Within rev-vdW-DF2, a single Ag_Si defect 2.5 Å beneath the Si-terminated t-MoSi2(112) surface is found to have a height of Ag above the clean surface's top atoms of -2.38 Å, a displacement of Ag from the lattice site of 0.13 Å, a distance from Ag to the nearest Si of 2.46 Å, a distance from Ag to the nearest Mo of 2.72 Å, a Bader charge of Ag of -0.43 e and a largest displacement of a host atom of 0.27 Å.
Ag in place of one W atom 1.2 Å below the Si-terminated tetragonal WSi2(112) surface (Ag relaxes off the site) was studied in rev-vdW-DF2, where its height of Ag above the clean surface's top atoms equals 0.46 Å, its displacement of Ag from the lattice site equals 1.71 Å, its distance from Ag to the nearest Si equals 2.49 Å, its Bader charge of Ag equals -0.20 e and its largest displacement of a host atom equals 0.90 Å.
Ag-substituted C54-TiSi2(111) (Si-terminated, one Si → Ag, site depth 3.1 Å) (crystal axes a, b, c in order of increasing length) was studied in rev-vdW-DF2 (remark: the clean surface is partly reconstructed), where its height of Ag above the clean surface's top atoms equals -3.05 Å, its displacement of Ag from the lattice site equals 0.07 Å, its distance from Ag to the nearest Si equals 2.59 Å, its distance from Ag to the nearest Ti equals 2.71 Å, its Bader charge of Ag equals -0.61 e and its largest displacement of a host atom equals 0.22 Å.
Ag in place of one Si atom 2.5 Å below the Ni/Si-terminated NiSi(111) surface (axes b < a < c) was studied in rev-vdW-DF2, where its height of Ag above the clean surface's top atoms equals -2.25 Å, its displacement of Ag from the lattice site equals 0.26 Å, its distance from Ag to the nearest Ni equals 2.55 Å, its distance from Ag to the nearest Si equals 2.70 Å, its Bader charge of Ag equals -0.10 e and its largest displacement of a host atom equals 0.63 Å.
Within rev-vdW-DF2, the Al-terminated Al3Ta(110) surface with one Al atom at 4.0 Å depth replaced by Ag is found to have a height of Ag above the clean surface's top atoms of -3.90 Å, a displacement of Ag from the lattice site of 0.07 Å, a distance from Ag to the nearest Ta of 2.80 Å, a distance from Ag to the nearest Al of 2.81 Å, a Bader charge of Ag of -1.03 e and a largest displacement of a host atom of 0.16 Å.
Within rev-vdW-DF2, Ag in place of one Si atom in the top plane of the Si-terminated Mo3Si(110) surface is found to have a height of Ag above the clean surface's top atoms of 0.45 Å, a displacement of Ag from the lattice site of 0.48 Å, a distance from Ag to the nearest Mo of 2.85 Å, a Bader charge of Ag of -0.32 e and a largest displacement of a host atom of 0.17 Å.
Within rev-vdW-DF2, Ag in place of one Al atom 2.8 Å below the Al-terminated RuAl(100) surface is found to have a height of Ag above the clean surface's top atoms of -2.77 Å, a displacement of Ag from the lattice site of 0.04 Å, a distance from Ag to the nearest Ru of 2.64 Å, a distance from Ag to the nearest Al of 2.82 Å, a Bader charge of Ag of -0.22 e and a largest displacement of a host atom of 0.08 Å.
Within rev-vdW-DF2, Ag in place of one Ru atom 2.3 Å below the stepped Ru(10-15) surface is found to have a height of Ag above the clean surface's top atoms of -2.33 Å, a displacement of Ag from the lattice site of 0.06 Å, a distance from Ag to the nearest Ru of 2.66 Å, a Bader charge of Ag of -0.10 e and a largest displacement of a host atom of 0.12 Å.
substitutional Ag at a site 2.2 Å below the W(110) surface was studied in rev-vdW-DF2, where its height of Ag above the clean surface's top atoms equals -2.19 Å, its displacement of Ag from the lattice site equals 0.02 Å, its distance from Ag to the nearest W equals 2.78 Å, its Bader charge of Ag equals -0.47 e and its largest displacement of a host atom equals 0.12 Å.
RuSi(110) (CsCl prototype, Ru/Si termination) with Ag on one Si site 4.2 Å deep was studied in rev-vdW-DF2, where its height of Ag above the clean surface's top atoms equals -4.21 Å, its displacement of Ag from the lattice site equals 0.00 Å, its distance from Ag to the nearest Ru equals 2.63 Å, its distance from Ag to the nearest Si equals 2.90 Å, its Bader charge of Ag equals -0.06 e and its largest displacement of a host atom equals 0.15 Å.
Within rev-vdW-DF2, Ag in place of one Ir atom 1.8 Å below the Ir(100) surface (remark: the real surface reconstructs, unlike this one) is found to have a height of Ag above the clean surface's top atoms of -1.89 Å, a displacement of Ag from the lattice site of 0.06 Å, a distance from Ag to the nearest Ir of 2.72 Å, a Bader charge of Ag of 0.18 e and a largest displacement of a host atom of 0.05 Å.
Within rev-vdW-DF2, Ag in place of one Cu atom 1.2 Å below the Cu(110) surface is found to have a height of Ag above the clean surface's top atoms of -0.94 Å, a displacement of Ag from the lattice site of 0.22 Å, a distance from Ag to the nearest Cu of 2.58 Å, a Bader charge of Ag of -0.17 e and a largest displacement of a host atom of 0.19 Å.
the Ag_Al defect 5.5 Å beneath the Al-terminated (110) surface of γ-TiAl (Miller indices refer to the four-atom cell) was studied in rev-vdW-DF2, where its height of Ag above the clean surface's top atoms equals -5.54 Å, its displacement of Ag from the lattice site equals 0.00 Å, its distance from Ag to the nearest Al equals 2.78 Å, its distance from Ag to the nearest Ti equals 2.87 Å, its Bader charge of Ag equals -1.51 e and its largest displacement of a host atom equals 0.06 Å.
Ag in place of one Sc atom 4.9 Å below the Al/Sc-terminated Al3Sc(111) surface was studied in rev-vdW-DF2, where its height of Ag above the clean surface's top atoms equals -4.71 Å, its displacement of Ag from the lattice site equals 0.21 Å, its distance from Ag to the nearest Al equals 2.77 Å, its Bader charge of Ag equals -0.86 e and its largest displacement of a host atom equals 0.05 Å.
Ag in place of one Co atom 0.9 Å below the Co/Si-terminated CoSi(100) surface (Ag relaxes off the site) was studied in rev-vdW-DF2, where its height of Ag above the clean surface's top atoms equals 0.82 Å, its displacement of Ag from the lattice site equals 1.68 Å, its distance from Ag to the nearest Si equals 2.47 Å, its distance from Ag to the nearest Co equals 2.80 Å, its Bader charge of Ag equals -0.13 e and its largest displacement of a host atom equals 0.31 Å.